First-principles data

Formula; System; Theory; Result
Ti_3 cluster on 1L-MoTe2; lowest heaped or upright form; r²SCAN+rVV10; "shortest Ti-Ti distance within the cluster 2.31 Å; shortest distance to a surface Te atom 2.83 Å; net Bader charge on the cluster 1.09 e; net Hirshfeld spin moment on the cluster 4.5 μB; adhesion energy against the free cluster frozen in this shape (positive if bound) 2.63 eV"
a 6-atom Ti cluster on bare monoclinic HfO2(-111); lowest heaped or upright form; r²SCAN+rVV10; "shortest Ti-Ti distance within the cluster 2.40 Å; shortest distance to a surface O atom 2.01 Å; net Bader charge on the cluster 2.57 e; net Hirshfeld spin moment on the cluster 1.5 μB; adhesion energy against the free cluster frozen in this shape (positive if bound) 12.09 eV"